(11$\bar{2}$0)-oriented Zn$_2$Cd$_2$Se$_3$Te surface in R3m, 8.4 Å film by r2SCAN meta-GGA → surface energy γ 0.32 J m⁻²
Fe$_5$CrV in I4mm by DFT (PBEsol) → average volume per atom 11.1 Å^3/atom